DFT (r2SCAN) predicts that FeZnGe (Pmmm) has a mean Bader charge (Fe) of 0.08 e, a mean Bader charge (Zn) of 0.16 e and a mean Bader charge (Ge) of -0.24 e.
DFT (r2SCAN) gives Sr3NF3 (Pm-3m) a mean Bader charge (Sr) of 1.55 e, a mean Bader charge (N) of -2.03 e and a mean Bader charge (F) of -0.87 e.
DFT (r2SCAN) gives Mg6NiIn3 (Pnnm) a mean Bader charge (Mg) of 1.39 e, a mean Bader charge (Ni) of -3.42 e and a mean Bader charge (In) of -1.64 e.
r2SCAN+rVV10 gives SrAgSb2 (P4/nmm) a mean Bader charge (Sr) of 1.38 e, a mean Bader charge (Ag) of -0.19 e and a mean Bader charge (Sb) of -0.60 e.
DFT (r2SCAN) predicts that YPaV2O8 (I-4m2) has a mean Bader charge (Y) of 2.31 e, a mean Bader charge (Pa) of 2.99 e, a mean Bader charge (V) of 2.09 e and a mean Bader charge (O) of -1.19 e.
r2SCAN+U predicts that Ca3Cu2O4Cl2 (I4/mmm) has a mean Bader charge (Ca) of 1.59 e, a mean Bader charge (Cu) of 1.06 e, a mean Bader charge (O) of -1.32 e and a mean Bader charge (Cl) of -0.82 e.
DFT (r2SCAN) predicts that LaNiAuGa2 (P4/nmm) has a mean Bader charge (La) of 1.56 e, a mean Bader charge (Ni) of -0.72 e, a mean Bader charge (Au) of -0.83 e and a mean Bader charge (Ga) of -0.01 e.
DFT (r2SCAN) predicts that Ba4CaZr5O15 (Cmmm) has a mean Bader charge (Ba) of 1.58 e, a mean Bader charge (Ca) of 1.68 e, a mean Bader charge (Zr) of 2.65 e and a mean Bader charge (O) of -1.41 e.
DFT (r2SCAN) predicts that Y3Co2Sn4 (C2/m) has a mean Bader charge (Y) of 1.58 e, a mean Bader charge (Co) of -0.47 e and a mean Bader charge (Sn) of -0.95 e.
r2SCAN+U predicts that Cu5MnF12 (C2/m) has a mean Bader charge (Cu) of 1.46 e, a mean Bader charge (Mn) of 1.69 e and a mean Bader charge (F) of -0.75 e.
r2SCAN+U predicts that KCu2Mg2V3O12 (C2/c) has a mean Bader charge (K) of 0.86 e, a mean Bader charge (Cu) of 1.26 e, a mean Bader charge (Mg) of 1.77 e, a mean Bader charge (V) of 2.30 e and a mean Bader charge (O) of -1.15 e.
DFT (r2SCAN) predicts that NiAg2Zn3 (Cmmm) has a mean Bader charge (Ni) of -0.29 e, a mean Bader charge (Ag) of -0.26 e and a mean Bader charge (Zn) of 0.27 e.
r2SCAN+U+rVV10 predicts that KV2Br8 (C2/m) has a mean Bader charge (K) of 0.87 e, a mean Bader charge (V) of 1.63 e and a mean Bader charge (Br) of -0.52 e.
DFT (r2SCAN) predicts that Rb3NaPbO4 (P2_1/c) has a mean Bader charge (Rb) of 0.82 e, a mean Bader charge (Na) of 0.86 e, a mean Bader charge (Pb) of 1.79 e and a mean Bader charge (O) of -1.28 e.
r2SCAN+rVV10 predicts that KMnTe2 (I-4m2) has a mean Bader charge (K) of 0.80 e, a mean Bader charge (Mn) of 0.92 e and a mean Bader charge (Te) of -0.86 e.
DFT (r2SCAN) predicts that UFeAs (C2/m) has a mean Bader charge (U) of 1.31 e, a mean Bader charge (Fe) of -0.19 e and a mean Bader charge (As) of -1.12 e.
DFT (r2SCAN) predicts that YNiRh2B (P4/mmm) has a mean Bader charge (Y) of 1.74 e, a mean Bader charge (Ni) of -0.19 e, a mean Bader charge (Rh) of -0.68 e and a mean Bader charge (B) of -0.19 e.
r2SCAN+U predicts that CuIrAsO6 (C2/c) has a mean Bader charge (Cu) of 1.34 e, a mean Bader charge (Ir) of 2.06 e, a mean Bader charge (As) of 2.81 e and a mean Bader charge (O) of -1.03 e.
DFT (r2SCAN) gives LaCdSbO (P4/nmm) a mean Bader charge (La) of 2.01 e, a mean Bader charge (Cd) of 0.30 e, a mean Bader charge (Sb) of -0.94 e and a mean Bader charge (O) of -1.37 e.
DFT (r2SCAN) gives SbOCl (P21/c) a mean Bader charge (Sb) of 1.92 e, a mean Bader charge (O) of -1.28 e and a mean Bader charge (Cl) of -0.64 e.
DFT (r2SCAN) predicts that La10In3Sb3 (P-62m) has a mean Bader charge (La) of 1.10 e, a mean Bader charge (In) of -1.85 e and a mean Bader charge (Sb) of -1.82 e.
r2SCAN+rVV10 predicts that NaInPaCl6 (P-31c) has a mean Bader charge (Na) of 0.88 e, a mean Bader charge (In) of 0.85 e, a mean Bader charge (Pa) of 2.49 e and a mean Bader charge (Cl) of -0.71 e.
DFT (r2SCAN) gives Sc6As3P2Se (C2/m) a mean Bader charge (Sc) of 1.69 e, a mean Bader charge (As) of -1.70 e, a mean Bader charge (P) of -1.81 e and a mean Bader charge (Se) of -1.40 e.
r2SCAN+rVV10 predicts that YB (R-3m) has a mean Bader charge (Y) of 1.09 e and a mean Bader charge (B) of -1.09 e.